First-principles data

YV$_4$Fe$_8$ (No. 139)
functional: PBE
ρ$_{calc}$: 7.27 g/cm³
signed distance to the hull of all other phases (positive above): -1 meV per atom
cohesive energy per atom: 5.13 eV atom⁻¹
total density of states (TDOS) at E$_F$: 1.15 per eV per atom